{"formula": "tetragonal CrMoNi8", "sg": "P4/m", "xc": "MS2", "remark": "doubtful: it includes the strain energy of another functional's geometry", "ΔE_mix vs. I4/m CrNi4 and I4/m MoNi4 [meV/atom]": 5.760}